Computed values

- ScAu6Bi in P4/mmm, in the ScPd6Bi lattice: BEEF-vdW density of states within about 0.2 eV of the Fermi level 0.564 states/eV per atom
- SrAuGe2 in Cmcm, +2% biaxial strain in the (001) plane: LDA (VWN) density of states within about 0.2 eV of the Fermi level 0.364 states/eV per atom